YTaON2 in P1, no. 1 by r2SCAN -> atomization energy per atom with SOC 7.05 eV per atom
Rb2NiPt2S4 in Fmmm, no. 69 by r2SCAN+rVV10 -> atomization energy per atom with SOC 4.16 eV per atom
hafnium oxysulfide (HfOS) in P2_13, no. 198 by r2SCAN -> atomization energy per atom with SOC 6.73 eV per atom
LiTaCl6 in P-31m, no. 162 by r2SCAN+rVV10 -> atomization energy per atom with SOC 3.89 eV per atom
Na2LiPt2O6 in C2/m, no. 12 by r2SCAN -> atomization energy per atom with SOC 4.07 eV per atom
LaNiIr in P-6m2, no. 187 by r2SCAN -> atomization energy per atom with SOC 5.46 eV per atom
Ca6HfS8 in Fm-3m by r2SCAN -> atomization energy per atom with SOC 5.14 eV per atom
La6PtP2S3 in C2/m by r2SCAN+rVV10 -> atomization energy per atom with SOC 5.93 eV per atom
KCaIrH6 in F-43m by r2SCAN -> atomization energy per atom with SOC 3.19 eV per atom
C18H22Cl4N6O4Pt in P-1, no. 2 by r2SCAN+rVV10 -> atomization energy per atom with SOC 4.58 eV per atom
RbPtO2 in Cmcm by r2SCAN -> atomization energy per atom with SOC 3.95 eV per atom
osmium disilicide (OsSi2) in Cmce, no. 64 by r2SCAN -> atomization energy per atom with SOC 6.16 eV per atom
Li3Ir2H9 in P6_3/mmc, no. 194 by r2SCAN -> atomization energy per atom with SOC 3.10 eV per atom
C13H13Cl3N2OPt in P-1, no. 2 by r2SCAN+rVV10 -> atomization energy per atom with SOC 4.81 eV per atom
Li4CuWO6 in C2, no. 5 by r2SCAN -> atomization energy per atom with SOC 4.96 eV per atom
RbOsH2Cl8 in P-1, no. 2 by r2SCAN+rVV10 -> atomization energy per atom with SOC 2.98 eV per atom
Na2HfSi2O7 in P-1 by r2SCAN -> atomization energy per atom with SOC 6.14 eV per atom
C2H8N2O3Pt in P2_12_12_1, no. 19 by r2SCAN+rVV10 -> atomization energy per atom with SOC 4.18 eV per atom
Na2CaHfO4 in P2/m by r2SCAN -> atomization energy per atom with SOC 5.60 eV per atom
Ca4HfN4 in P-1, no. 2 by r2SCAN -> atomization energy per atom with SOC 5.08 eV per atom
NZP-type CaHf4(PO4)6 by r2SCAN -> atomization energy per atom with SOC 6.32 eV per atom
Rb2ZrW3O12 in R-3m, no. 166 by r2SCAN -> atomization energy per atom with SOC 6.13 eV per atom
ZnPtF6 in P-31c by r2SCAN -> atomization energy per atom with SOC 3.46 eV per atom
Li7OsO6 in P1 by r2SCAN -> atomization energy per atom with SOC 4.44 eV per atom
lutetium tungstate (Lu2W3O12) in C2/c, no. 15 by r2SCAN -> atomization energy per atom with SOC 6.66 eV per atom
Ca2LaTaO6 in R-3 by r2SCAN -> atomization energy per atom with SOC 6.61 eV per atom
hafnium dioxide (HfO2) in Pbcn, no. 60 by r2SCAN -> atomization energy per atom with SOC 7.67 eV per atom; vs measured: HfO2 (phase not stated): cohesive energy 7.815 eV per atom (heats of formation)
NbRhPt4 in Cmmm, no. 65 by r2SCAN -> atomization energy per atom with SOC 5.88 eV per atom
platinum(II) sulfate (PtSO4) in I222, no. 23 by r2SCAN+rVV10 -> atomization energy per atom with SOC 4.23 eV per atom
La7Ta3W4O30 in P-1, no. 2 by r2SCAN -> atomization energy per atom with SOC 6.99 eV per atom
Sc7Pt2S2 in Imm2 by r2SCAN -> atomization energy per atom with SOC 5.33 eV per atom
Rb3OsCl8 in P6_3mc, no. 186 by r2SCAN+rVV10 -> atomization energy per atom with SOC 3.25 eV per atom